{"formula": "triclinic LiLa3HfTiO9", "sg": "P1", "xc": "r2SCAN", "V/N [Å³/atom]": 12.8}